First-principles data

Q: What does r2SCAN+rVV10 give for the band of the O-H stretch of weakly hydrogen-bonded OH bonded to Si (2 modes per cell) at the reacting site before the step O-H* + O-HfBr3* → (O)2HfBr2* + HBr (earlier: HfBr4 binds at O-H and loses Br as HBr) on a-SiO2 surface at a coverage of 4.1 OH/nm² (supercell cross-section 1.5 nm²) (remark: such values missed their lab check in r2SCAN+rVV10; one small patch, and a learned potential made the glass)?
A: The intensity-weighted harmonic frequency ΣI_iω_i/ΣI_i is 3708 cm^-1 and the harmonic vibrational frequency upon H-to-D isotopic substitution is 2701 cm^-1.